First-principles data

1. AsS5Br in P1: r2SCAN+rVV10 net magnetic moment μ 0.00 μB per atom
2. CsMgH3 in R-3m: r2SCAN net magnetic moment μ 0.00 μB per atom
3. Ti4MnBi2 in I4/mcm: r2SCAN net magnetic moment μ 0.14 μB per atom
4. ErCrTeO6 in P-31c: HSE06 (remark: 4f moments left out) net magnetic moment μ 0.00 μB per atom